Calculated properties

formula  system  functional  remark  onset of the O K-edge absorption (where the cross-section reaches 0.25 Mb) [eV]  centroid of the O K-edge absorption (over 528 to 548 eV) [eV]  peak energy of the O K-edge absorption (1st of 4 peaks) [eV]  peak energy of the O K-edge absorption (2nd of 4 peaks) [eV]  peak energy of the O K-edge absorption (3rd of 4 peaks) [eV]  peak energy of the O K-edge absorption (4th of 4 peaks) [eV]
InGaZnO4 in the amorphous state  O atom (neighbours Zn at 1.91 Å (which has 4 O), Zn at 2.06 Å (5 O), In at 2.09 Å (5 O), In at 2.28 Å (6 O)), no defects, quench #6, broadening = 1 eV, energy calibrated to expt. ZnO peak  r²SCAN with a full core hole  such values missed their lab check; a learned potential made the glass  531.62  538.83  533.9  536.5  538.4  544.6